When a neutral missing Se atom (next to 1 In and 3 Mg) in Mg₂CuInSe₄ [Cm] (32-atom cell, μ_i = μ_i(pure element)) is calculated with LDA (remark: doubtful: it includes the strain energy of another functional's geometry), the ΔE_f is 3.2 eV.
When a neutral missing Ta atom (site 2 of 5) in ordered Ta₇W₀.₅Mo₀.₅ [P4/mmm] (32-atom cell, μ_i = μ_i(pure element)) is calculated with LDA (remark: doubtful: it includes the strain energy of another functional's geometry), the ΔE_f is 3.7 eV.
We ran HSE on a neutral Te interstitial in LaAuSTe [Pbcm] (32-atom cell, μ_i = μ_i(pure element)) (remark: doubtful: it includes the strain energy of another functional's geometry) and found that its ΔE_f is 2.4 eV.
When a neutral B vacancy in Mn2Rh6B [Fm-3m] (36-atom cell, from the pure elements) is calculated with r²SCAN, the ΔE_f is 1.4 eV.
We ran PET-OMat-S (machine-learned potential) on the neutral H interstitial in YCo₄Ga₈ [I4/mmm] (26-atom cell, μ_i = μ_i(pure element)) and found that its ΔE_f is 0.2 eV.
When a neutral Hf vacancy (site 3 of 3) in Hf3Zr3CN3 [P1] (30-atom cell, from the pure elements) is calculated with HSE (remark: doubtful: it includes the strain energy of another functional's geometry), the ΔE_f is 3.0 eV.
When a neutral missing Te atom (next to 4 Sc) in SrSc₂Te₄ [P2₁/m] (28-atom cell, μ_i = μ_i(pure element)) is calculated with r²SCAN, the ΔE_f is 3.7 eV.
When a neutral Cr-on-Nb antisite (site 3 of 3) in Nb5Cr [Cmmm] (24-atom cell, Cr-rich) is calculated with r²SCAN, the ΔE_f is 0.7 eV.
When a neutral missing Te atom (next to 3 Zr) in Zr₃TaTe₈ [R3̄m] (24-atom cell, μ_i = μ_i(pure element)) is calculated with MS-PBEl (remark: doubtful: it includes the strain energy of another functional's geometry), the ΔE_f is 2.8 eV.
When a neutral missing La atom in La₂Ni₄AgP₃ [P4̄m2] (30-atom cell, μ_i = μ_i(pure element)) is calculated with GGA-PBEsol, the ΔE_f is 4.5 eV.
When a neutral missing Al atom in InAl₂As₃ [Cmc2₁] (36-atom cell, μ_i = μ_i(pure element)) is calculated with HSE (remark: doubtful: it includes the strain energy of another functional's geometry), the ΔE_f is 4.9 eV.
We ran GGA-PBEsol on a neutral missing Al atom (site 1 of 4) in Al₇P₂As₅ [I4̄m2] (70-atom cell, μ_i = μ_i(pure element)) and found that its ΔE_f is 4.2 eV.
We ran SevenNet-l3i5 (machine-learned potential) on a neutral missing Co atom (8-fold site) in Co₅Si₃ [P6₃/mcm] (32-atom host supercell, Co-rich regime) and found that its ΔE_f is 0.7 eV.
We ran HSE on a neutral Sn-on-Si antisite (site 2 of 7) in GeSi7C7Sn [Cm] (48-atom cell, from the pure elements) (remark: doubtful: it includes the strain energy of another functional's geometry) and found that its ΔE_f is 2.7 eV.
When neutral antisite Ga on the As sublattice (site 2 of 3) in InGa₂As₃ [P4̄m2] (24-atom cell, μ_i = μ_i(pure element)) is calculated with GGA-PBEsol, the ΔE_f is 1.7 eV.
When a neutral Zr vacancy (site 3 of 4) in ScZr9In2 [P4/mmm] (24-atom cell, from the pure elements) is calculated with MACE-MPA-0 (machine-learned potential), the ΔE_f is 1.9 eV.
We ran r²SCAN on neutral antisite Sn on the Au sublattice (next to 1 Ag, 6 In and 1 Sn) in AgIn₆Au₅Sn₃ [P1] (30-atom cell, μ_i = μ_i(pure element)) and found that its ΔE_f is 1.2 eV.
When a neutral missing Sr atom in Sr₂RuGa₃ [P6₃/mmc] (36-atom cell, μ_i = μ_i(pure element)) is calculated with HSE (remark: doubtful: it includes the strain energy of another functional's geometry), the ΔE_f is 1.6 eV.
We ran WC on neutral antisite As on the Sb sublattice in ordered InAs₀.₇₅Sb₀.₂₅ [I4̄2m] (32-atom cell, μ_i = μ_i(pure element)) (remark: doubtful: it includes the strain energy of another functional's geometry) and found that its ΔE_f is -0.3 eV.
When neutral antisite Ag on the Zn sublattice in MgAg₃ZnGa [P2₁/m] (36-atom cell, μ_i = μ_i(pure element)) is calculated with MACE-MPA-0 (machine-learned potential), the ΔE_f is 0.0 eV.
When a neutral missing Ge atom in Ti₅Ge₂Sb [I4/mcm] (32-atom cell, μ_i = μ_i(pure element)) is calculated with LDA (remark: doubtful: it includes the strain energy of another functional's geometry), the ΔE_f is 3.7 eV.
When the neutral H interstitial in LaZnSi [I4₁md] (30-atom cell, μ_i = μ_i(pure element)) is calculated with WC (remark: doubtful: it includes the strain energy of another functional's geometry), the ΔE_f is -0.9 eV.
We ran r²SCAN on a neutral missing Si atom in a sheet of Ti₂SiAsTe₂ (24-atom cell, μ_i = μ_i(pure element)) (remark: doubtful) and found that its ΔE_f is 0.5 eV.
When neutral antisite Ga on the Al sublattice (next to 4 N) in Ga₄Al₂N₅P [Cm] (36-atom cell, μ_i = μ_i(pure element)) is calculated with GGA-PBEsol, the ΔE_f is 1.6 eV.
We ran MS-PBEl on a neutral Mg vacancy (site 2 of 2) in MgZn2O3 [Amm2] (24-atom cell, from the pure elements) (remark: doubtful: it includes the strain energy of another functional's geometry) and found that its ΔE_f is 7.4 eV.
When a neutral missing Ga atom (site 2 of 2) in ordered In₀.₄Ga₀.₆P [I4̄m2] (30-atom cell, μ_i = μ_i(pure element)) is calculated with r²SCAN, the ΔE_f is 4.8 eV.
When a neutral Ca vacancy in Ca2Pt4Ga3Al [P-4m2] (30-atom cell, from the pure elements) is calculated with r²SCAN+SOC (remark: doubtful: it includes the strain energy of another functional's geometry), the ΔE_f is 3.4 eV.
We ran HSE on a neutral O vacancy (next to 2 Sb and 1 V) in SbVO4 [I41md] (24-atom cell, from the pure elements) (remark: doubtful: it includes the strain energy of another functional's geometry) and found that its ΔE_f is 4.5 eV.
When a neutral missing Zn atom (site 2 of 2) in MnZn₂O₃ [Cc] (36-atom cell, μ_i = μ_i(pure element)) is calculated with GGA-PBEsol (remark: doubtful: it relaxed to a cell whose proportions differ from the given one's by over 8%), the ΔE_f is 2.4 eV.
We ran GGA-PBEsol on the neutral Li interstitial in Cs₂SrMnBr₆ [P3̄m1] (30-atom cell, μ_i = μ_i(pure element)) and found that its ΔE_f is 0.1 eV.
When a neutral Cu vacancy in Au4Cu [C2/m] (30-atom cell, Au-rich) is calculated with GGA-PBEsol, the ΔE_f is 0.6 eV.
When a neutral missing Sn atom in CaCuSn [P31m] (27-atom cell, μ_i = μ_i(pure element)) is calculated with rev-vdW-DF2 (remark: doubtful: it includes the strain energy of another functional's geometry), the ΔE_f is 1.8 eV.